Computed values

## MgAl2O4 spinel in Fd-3m, Pt substituting for Mg
DD-RSH-CAM results
remark: spin-orbit coupling matters here, and is left out; less sure for a partly filled d or f shell; the host's gap may be too wide
transition level above valence band (+3/+1): 1.74 eV
transition level below conduction band (+3/+1): 7.50 eV
transition level above valence band (+1/0): 4.14 eV
transition level below conduction band (+1/0): 5.10 eV
transition level above valence band (0/-1): 5.93 eV
transition level below conduction band (0/-1): 3.31 eV

## an extra In atom in amorphous Zn2SiO4, mean over cells' lowest sites
HSE06 on r2SCAN geometries results
remark: not checked against measurements; a learned potential made the glass; a charge between them is left out, as it didn't stay on the guest
transition level above valence band (+3/+1): 2.73 eV

## YAl3N4 in Cm, Au substituting for Y, alloy with ordered site occupancies
r2SCAN with HSE06 band edges results
remark: spin-orbit coupling matters here, and is left out; less sure for a partly filled d or f shell; a charge may not be stable; the host's gap may be too narrow
transition level above valence band (+1/0): 1.11 eV
transition level below conduction band (+1/0): 2.59 eV

## stibnite Sb2S3 in Pnma, F substituting for S, Wyckoff position 4c, coordinated by 3 Sb at an average distance of 2.75 Å
HSE06 results
remark: this method missed its lab check
transition level above valence band (+1/-1): 1.45 eV
transition level below conduction band (+1/-1): 0.39 eV

## one additional Y atom in an amorphous SiO2 network carrying one OH group per six Si atoms, ensemble mean over amorphous models, lowest-energy site in each
HSE06 on r2SCAN geometries results
remark: not checked against measurements; the glass is a bond-switching model
transition level above valence band (+3/+1): 2.58 eV
transition level above valence band (+1/0): 6.26 eV

## ZrSiO4 in I41/amd, Sn substituting for Si
DD-RSH-CAM results
transition level above valence band (0/-2): 6.49 eV
transition level below conduction band (0/-2): 1.51 eV

## alpha-quartz SiO2, H-P pair (H_i–P_Si), total magnetic moment 1 μB for q = +1 and 0 μB for q = 0, metastable configuration at q = +1
r²SCAN results
remark: one charge is never the lowest (negative U); this method missed its lab check
transition level above valence band (+1/0): 1.72 eV
transition level below conduction band (+1/0): 4.89 eV

## zinc-blende BP in F-43m, interstitial Ar
r2SCAN with HSE06 band edges results
remark: the carriers may be the host's own; a lower state may be missing
transition level above valence band (+1/0): 0.86 eV
transition level below conduction band (+1/0): 1.10 eV

## cubic Y2O3 in Ia-3, Au on Y's site, on the 24d site with 6 O neighbours at a mean 2.28 Å
r2SCAN with HSE06 band edges results
remark: spin-orbit coupling matters here, and is left out; less sure for a partly filled d or f shell; an unsure finite-size correction; may be too deep; the carriers may be the host's own; a charge may not be stable; the host's gap may be too narrow
transition level above valence band (-2/-4): 5.14 eV
transition level below conduction band (-2/-4): 0.52 eV

## an extra Ir atom in amorphous AlN, mean over cells' lowest sites
r²SCAN results
remark: not checked against measurements; a learned potential made the glass
transition level above valence band (+1/0): 0.81 eV
transition level above valence band (0/-1): 1.43 eV

## monoclinic HfO2 in P21/c, vacancy of Hf next to a vacancy of O, on the O site with 3 Hf neighbours at a mean 2.08 Å, net spin 0 μB at charge -2 and 1 μB at charge -3, in a metastable form at charge -2
HSE06 results
transition level above valence band (-2/-3): 4.99 eV
transition level below conduction band (-2/-3): 0.73 eV

## an extra Mg atom in amorphous CaMgSi2O6, mean over cells' lowest sites
DD-PBE0 on r2SCAN geometries results
remark: not checked against measurements; a learned potential made the glass
transition level above valence band (+2/0): 5.70 eV

## ferroelectric LiNbO3 in R3c, interstitial Pt atom
DD-RSH-CAM results
remark: a lower state may be missing; spin-orbit coupling matters here, and is left out; less sure for a partly filled d or f shell; a charge may not be stable; the guest may have taken a host atom's site; this method missed its lab check
transition level above valence band (+4/+3): 3.84 eV
transition level below conduction band (+4/+3): 2.36 eV
transition level above valence band (+3/+2): 3.90 eV
transition level below conduction band (+3/+2): 2.29 eV

## wurtzite BeO in P63mc, F substituting for O, total magnetic moment 1 μB for q = -2 and 0 μB for q = -3, metastable configuration at q = -3
HSE06 results
remark: one charge is never the lowest (negative U)
transition level above valence band (-2/-3): 8.88 eV
transition level below conduction band (-2/-3): 0.69 eV

## CdTe, interstitial P atom
G0W0 from r2SCAN + r2SCAN+rVV10 relaxation energies results
remark: a lower state may be missing; spin-orbit coupling matters here, and is left out; not converged with the cell's size; not checked against measurements
transition level above valence band (+1/0): 1.08 eV
transition level above valence band (0/-1): 1.28 eV

## 4H-SiC in P63mc, Mg-B pair (Mg_Si–B_C), hk pair with h on the Si sublattice and k on the C sublattice, net magnetic moment 1 μB when the charge is 0 and 0 μB when it is -1
HISS results
remark: one charge is never the lowest (negative U); this method missed its lab check
transition level above valence band (0/-1): 0.87 eV
transition level below conduction band (0/-1): 2.81 eV